DFT results

Formula  Space group  System  Theory  Remark  Result
UCuP2  I4/mmm  As substituting for P (4-fold site), 12.5% As  HSEsol  -  near-Fermi-level density of states (DOS, window half-width ≈ 0.4 eV) 0.319 states/eV per atom; spin polarization ratio near the Fermi energy 44.28 %; net spin magnetisation per cell 8.536 Bohr magnetons; largest single-site spin moment (m_max) 1.928 Bohr magnetons
CaSrSb(100) surface  I4/mmm  t_film = 7.2 Å  r2SCAN meta-GGA  -  γ_surf 0.7 J/m^2
AlSCl  P2_1/m  silicon atom occupying an aluminum lattice site (Si_Al), on 1 of 8 sublattice sites  rVV10  -  net spin magnetisation per cell 1 Bohr magnetons; largest single-site spin moment (m_max) 0.211 Bohr magnetons
PtNb2S4Se2  C2/m  -  r2SCAN+D3(BJ)  -  bulk modulus 46 GPa
Ga2SSe2(010) surface  Cm  t_film = 5.6 Å  optPBE-vdW  doubtful: it includes the strain energy of another functional's geometry  γ_surf 0.5 J/m^2
vacancy-ordered double perovskite ZrRb2Cl6  -  neutral vacant rubidium site (Va_Rb), calculated in a cell of 36 atoms  DFT (PBEsol)  doubtful  net spin magnetisation per cell 0.995 Bohr magnetons
Mg3MoN4  C2/m  (100) surface, 9.0 Å film  r2SCAN+D3(BJ)  -  γ_surf 1.0 J/m^2
GaNi2La  -  (10-10) slab, slab thickness of about 11 Å, indexed in the ordered cell, La atoms nearest the surface replaced with Lu  DFT (PBEsol)  -  average nearest-neighbor distance 2.484 Å; thickness t measured between outermost atomic centres 9.242 Å; dNN between a substituted site and the rest of the film 2.667 Å
In4Ag2Au3(11-20) surface  P3m1  t_film = 9.0 Å  HSEsol  -  vacuum work function 4.4 eV
In4NP3  Pmm2  neutral antisite nitrogen on the phosphorus sublattice (N_P) (site 2 of 2), vs. pure elements, 32 atoms/cell  N12  doubtful: it includes the strain energy of another functional's geometry  E_form 1.7 eV
Y2MnGa3  P63/mmc  -  optB88-vdW  -  net spin moment 0.5 μB/atom
Ca3SrSe4  Imma  -  DFT (PBEsol)  -  hole conductivity effective mass (directional harmonic mean) 0.381 m_e
Ag2Cs3Cl3I2  I4/mmm  -  r2SCAN meta-GGA  -  hole conductivity effective mass (directional harmonic mean) 0.603 m_e
GaAu2LaSi(100) surface  P4/nmm  t_film = 4.3 Å  HSE06 hybrid DFT  -  near-Fermi-level density of states (DOS, window half-width ≈ 0.2 eV) 0.610 states/eV per atom
NbZrSe2Te2  P2/m  -  mBEEF  -  near-Fermi-level density of states (DOS, window half-width ≈ 0.4 eV) 0.512 states/eV per atom
Li2RbCsBr4  Amm2  sulfur atom occupying a bromine lattice site (S_Br) (site 2 of 3), on 1 of 16 sublattice sites  HISS  doubtful  calculated max. energy gap near EF 2.897 eV
Sn2GeTe4  P-1  Bi substituting for Sn, 1 in 10  HSE03  -  near-Fermi-level density of states (DOS, window half-width ≈ 0.4 eV) 0.334 states/eV per atom
AlGaAsSb(010) surface  Cm  t_film = 10.6 Å  DFT (PBEsol)  -  vacuum work function 4.4 eV
Sc2TiO5  Cmc21  Hf substituting for Sc (site 1 of 2), 1 in 12  HSE06 hybrid DFT  -  calculated max. energy gap near EF 3.734 eV; calculated HOMO-LUMO gap 1.210 eV; net spin magnetisation per cell 1 Bohr magnetons; largest single-site spin moment (m_max) 0.688 Bohr magnetons
BeLiAs(11-20) surface  P6_3mc  t_film = 3.8 Å  DFT (PBEsol)  -  VBM depth below vacuum 3.9 eV
BaMgAu2Zn  I-4m2  (100) surface, 6.5 Å film  HSE06 hybrid DFT  doubtful: it includes the strain energy of another functional's geometry  γ_surf 0.7 J/m^2
HfYP2  R-3m  -  r2SCAN+SOC  -  calculated Eg 0.0 eV
Zn4VTi(110) surface  P4/mmm  t_film = 9.6 Å  DFT (PBEsol)  doubtful  average nearest-neighbor distance 2.606 Å; slab thickness between the outermost nuclei 7.869 Å; minimum distance between any two atoms 2.549 Å
CsAgZrF6  P312  neutral O interstitial, 27-atom cell, from the pure elements  SevenNet-l3i5+D3(BJ) (machine-learned potential)  -  E_form 1.7 eV
Al2Ga2As3Sb  P3m1  neutral vacant arsenic site (Va_As) (next to 1 Al and 3 Ga), calculated in a cell of 32 atoms  DFT (PBEsol)  -  calculated HOMO-LUMO gap 0.000 eV
FePt2Au  -  (11-20) film, about 8 Å thick, with Li for the outermost Au  DFT (PBEsol)  -  vacuum work function 4.5 eV
SnNbHfS6  P312  2D sheet, N = 2 layers  DFT-LDA  -  vacuum work function 6.3 eV
ZnCaSbH  R3m  -  r2SCAN meta-GGA  -  cell volume per atom 21 A^3/atom
NiB(110) surface  I4_1/amd  t_film = 6.2 Å  r2SCAN+rVV10  -  vacuum work function 5.4 eV
HfCu2Se2Te(110) surface  C2/m  t_film = 7.7 Å  optB88-vdW  -  electron affinity (EA) 4.2 eV
Ga2InBaGe(100) surface  C2  t_film = 4.8 Å  MACE-MPA-0 (machine-learned potential)  -  γ_surf 0.4 J/m^2
ZnLiNaO2(100) surface  C2/m  t_film = 21.1 Å  HISS  -  electron affinity (EA) 1.4 eV